DFT results

CuNbO₃ [No. 148]
functional: DFT-r2SCAN
median optical transition energy: 2.647 eV

GaAl2N3 [Imm2]
functional: TASK
median optical transition energy: 10.13 eV

Ba₃Mg₂Cu₂As₄ [No. 164]
functional: DFT-PBEsol
median optical transition energy: 2.881 eV

LiNbCoAl [No. 216], under uniaxial strain of -2.4% in the [110] direction
functional: SG4
median optical transition energy: 2.170 eV
elastic strain energy: 6.278 meV/atom
stress along the uniaxial loading direction (positive for tension): -6.416 GPa

GeCl₃ [No. 148], external pressure of 1 GPa
functional: rev-vdW-DF2
median optical transition energy: 8.063 eV

RhAsS [No. 31]
functional: HSE06+BSE
median optical transition energy: 3.588 eV

PoBiBr [No. 156], under uniaxial strain of +3% in the [112̄0] direction
functional: MS1
median optical transition energy: 3.016 eV

Ga₂AlB₂N₅ [No. 44], shear strain of +3.6% between the [010] and [001] directions
functional: DFT-PBEsol
median optical transition energy: 8.855 eV
elastic strain energy: 7.657 meV/atom
shear stress: 7.759 GPa